YFeC2 [P4/nmm] by DFT-r2SCAN → density of states within about 0.2 eV of the Fermi level 0.463 states/eV per atom, spin polarisation near the Fermi level -27.35 %, largest spin moment on one atom 2.389 μB
Al6N5As [R3], +1% biaxial strain in the (0001) plane, other dimensions held by TASK → calculated band gap 3.49 eV
trigonal PbCdSe2 [P3m1] by HSE06@PBE → calculated band gap 1.50 eV
orthorhombic InYO2 [Cccm] by DFT-r2SCAN → density 6.611 g/cm³, mean distance to the nearest neighbour 2.497 Å, lattice constant a 2.968 Å, lattice constant b 13.46 Å, lattice constant c 5.930 Å, mean distance from the O site to its 7 nearest neighbours 2.508 Å